{"compound": "MnFe2CoNi8", "space_group": "Pmm2", "method": "DFT-r2SCAN", "net magnetization [μB/atom]": 1.39}
{"compound": "FeCo2Se4", "space_group": "C2/m", "method": "DFT-PBE", "net magnetization [μB/atom]": 0.33}
{"compound": "PtCoNiAl", "space_group": "P4mm", "system": "with the lattice vectors of TiCoNiAl", "method": "PW91", "net magnetization [μB/atom]": 0.37}
{"compound": "MnNiS2", "space_group": "R-3m", "method": "DFT-PBE", "remark": "doubtful", "net magnetization [μB/atom]": 0.75}
{"compound": "alpha-Co", "space_group": "P6_3/mmc", "method": "DFT-PBE", "net magnetization [μB/atom]": 1.60, "measured": "saturation moment per atom = 1.716 μB (saturation value at 0 K)"}
{"compound": "B2 HfCo", "method": "DFT-PBE", "remark": "not the ground state", "net magnetization [μB/atom]": 0.41}
{"compound": "Cr3O4", "space_group": "Fd-3m", "system": "at 8 GPa", "method": "r2SCAN+rVV10", "net magnetization [μB/atom]": 0.29}
{"compound": "Na2NiO2", "space_group": "P-3m1", "method": "DFT-r2SCAN", "net magnetization [μB/atom]": 0.27}
{"compound": "LaSm", "space_group": "R-3m", "method": "DFT-PBE", "net magnetization [μB/atom]": 3.31}
{"compound": "FeCoGeSi", "space_group": "P2_1", "system": "biaxial ε∥ = +1%, (001) plane", "method": "DFT-PBE", "net magnetization [μB/atom]": 0.26}
{"compound": "HfNb2VO8", "space_group": "Cmmm", "system": "+1.6% uniaxial strain along [001], other dimensions held", "method": "DFT-PBEsol", "net magnetization [μB/atom]": 0.24}
{"compound": "TiVO4", "space_group": "Cmmm", "method": "r2SCAN+rVV10", "net magnetization [μB/atom]": 0.17}
{"compound": "CoCO3", "space_group": "R-3c", "system": "uniaxially strained by +1.5% along [0001]", "method": "DFT-PBE", "net magnetization [μB/atom]": 0.00}
{"compound": "Mn3VTaO9", "space_group": "P21", "method": "DFT-r2SCAN", "net magnetization [μB/atom]": 0.93}
{"compound": "MnPd3", "space_group": "Pm-3m", "system": "with the lattice vectors of MnNi3", "method": "WC", "net magnetization [μB/atom]": 0.92}
{"compound": "Cr2AlAs", "space_group": "P2_1", "method": "DFT-PBE", "net magnetization [μB/atom]": 0.24}